DFT results

[HSE06-D3(BJ)//r2SCAN+rVV10] FeCl₂ surface with (10-14) orientation, reaction Fe* + CH3CN(g) → Fe(CH3CN)* at a top Fe atom (originally bonded to 5 Cl), surface area of 1.50 nm² per cell (remark: not checked against measurements): ΔE_rxn for the ligand-uptake step = -0.78 eV
[r2SCAN+rVV10] MgCp2 adsorbed on hydroxylated β-Ga2O3(010), with 5.8 terminal OH and 5.8 bridging OH per nm², molecular adsorption, coverage 0.73 nm⁻² (remark: partly dissociated, with a bond stretched by over 18%): shortest bond from adsorbate Mg to surface O = 1.98 angstrom, maximum change in Mg–C bond length upon adsorption = 1.431 angstrom, largest change in C–C bond distance upon adsorption = -0.017 angstrom
[PBEsol at r2SCAN's lattice] alpha-Al2O3 (R-3c), Mg on Al's site next to N on O's site, charge +1, C1 symmetry: nitrogen–oxygen bond distance in the defect center = 1.439 angstrom, mean separation of the defect's magnesium atom from 2 neighbouring oxygen atoms = 1.886 angstrom
[r2SCAN+rVV10//rev-vdW-DF2] dissociation of adsorbed AlCl₃ into adsorbed AlCl₂ and Cl on Al/Sc-terminated Al₃Sc(111) at a preadsorbed Sc coverage of 10.3 nm⁻², in-plane cell area 1.16 nm² (remark: the same calculation in rev-vdW-DF2 missed its lab check on clean surfaces' barriers; may include the slab's own magnetism; the program warned about an electronic state; an adsorbed state may be short-lived; it may split as it lands; the surface itself rearranges): activation barrier relative to the adsorbed reactant = 0.22 eV
[rev-vdW-DF2//r2SCAN+rVV10] HfF₄ surface with (100) orientation, reaction Hf(N2H4)* + 4 F* → Hf vacancy + HfF4(N2H4)(g) at a top Hf atom (originally bonded to 6 F), surface area of 1.52 nm² per cell (remark: not checked against measurements): etch product desorption energy = 3.46 eV
[r2SCAN+rVV10] (0001) face of beta-Si₃N₄ bearing 6.0 NH₂ and 6.0 NH species per square nanometre, C atom (in C4H13N2Si; bonded to N and 3 C) of the adsorbed product of the step N-SiH2(NHtBu)* + NH2 → N-SiH(NH2)(NHtBu)* + H (earlier: SiH2(NHtBu)2 binds at N-H and loses NHtBu as tBuNH2), adsorbed at a surface density of 0.67 × 10¹⁴ per cm² (remark: the product may have lower forms): C-N bond distance = 1.47 angstrom, minimum C–C bond length = 1.53 angstrom, largest bonded C–C distance = 1.54 angstrom, height above the topmost non-hydrogen atom of the adsorbate-free surface = 3.1 angstrom
[HSE06 ΔSCF] Si₃N₄/Al₀.₂₅Ga₀.₇₅N structure with polar interfaces, N atom (bonded to 2 Si at 1.74 to 1.75 Å and 1 Al at 1.90 Å; 0.0 Å from the defect's centre; 1.1 Å into the amorphous Si3N4 from the interface at the metal face (0001) of Al0.25Ga0.75N) at an N dangling bond (backed by two Si and one Al) (charge -1; 1.1 Å into the amorphous Si3N4 from the interface at the metal face (0001) of Al0.25Ga0.75N) in a stack (remark: atoms' shifts narrowly missed their lab check; one small model of the interface; includes this model's interface dipole): N 1s CLS vs. the mean BE in the defect-free Al₀.₂₅Ga₀.₇₅N interior = -1.12 eV
[r2SCAN meta-GGA] Pd₂Al₃ (P-3m1), free-standing wire, 0.74 nm across and running along [10-10],, 20 atoms/cell, cell formula Al₁₂Pd₈ (remark: partly reconstructed from the ideal cut; a lower structure may have been missed): density of states at the Fermi level = 0.497 states/(eV atom)